Calculated properties

* AlGaY₂O₆ (R3, no. 146): GGA-PBEsol E_f -3.02 eV/atom
* InBN₂ (P3m1, no. 156): DFT-LDA lowest optical-branch frequency at the BZ center (negative for an imaginary mode) 187.8 cm^-1
* Si₃GeSn₂ (P3m1, no. 156): HSE computed lowest direct bandgap 0.291 eV
* Ge₃SiC₂ (P3m1, no. 156), pressure: 3 GPa: GGA-PBE unit-cell parameter a 3.096 Å, cell length c 10.80 Å, mass density 4.999 g/cm³, average nearest-neighbor distance 2.019 Å
* Al₂RuLa₃O₉ (P4/mmm, no. 123): MACE-MPA-0 (machine-learned potential) lowest optical-branch frequency at the BZ center (negative for an imaginary mode) 37.13 cm^-1
* γ-silicon nitride: GFN1-xTB (tight binding) directionally averaged hole effective mass (harmonic mean) 0.898 m₀
* AlIn₂P₂As (I4̄m2, no. 119): GGA-PBEsol E_f -0.30 eV/atom
* Ni₃PdSi₄ (Pm, no. 6): GGA-PBE (remark: doubtful: it includes the strain energy of another functional's geometry) E_f -0.46 eV/atom